[HSE06] BaMg5Pt2(010) in Immm, 12.2 Å film: calculated band gap Eg = 0.00 eV
[r²SCAN+SOC] Y4ZnAl3 in P4/mmm, (110) surface, 5.0 Å film: surface energy σ = 1.11 J/m^2
[HSE06] Pd6Cu2Ge in P-62m, (10-10) surface, 12.5 Å film: WF = 4.59 eV
[r²SCAN+D3(BJ)-ATM] Hf4NbS10 in C2/m, point defect Sb(S) (site 3 of 5), 1 in 30 (remark: doubtful: the cells may differ in a second way, such as a distortion that only some of them made, so their differences needn't come from the stated change): substitutional energy = 2.63 eV
[r²SCAN+rVV10] Mo2Se8TaTi in Pmm2, point defect Bi(Mo) (site 2 of 2), 1 in 8: substitutional energy = 2.85 eV
[LDA] Ca3In3Mg2(010) in Immm, 4.9 Å film: calculated band gap Eg = 0.00 eV
[PBEsol] CuH2Ti2 in I4/mmm, point defect Ni(Cu), 1 in 5: substitutional energy = -0.44 eV
[HSE06] AgLa2Si3 in P-6m2: calculated band gap Eg = 0.00 eV
[r²SCAN+SOC] C2Hf2N3Zr3 in Cm: electronic density of states near the Fermi level (within about 0.4 eV) = 0.225 states/eV per atom
[PBEsol] InPt2Sn3Sr2(010) in Cm, 11.1 Å film: WF = 3.80 eV
[HSE06] B2Nb3 in P4/mbm, point defect In(Nb) (6-fold site), 1 in 18: substitutional energy = 4.42 eV
[LDA] CdNa2STe(11-20) in P3m1, 4.6 Å film: ionization potential (IP) = 4.62 eV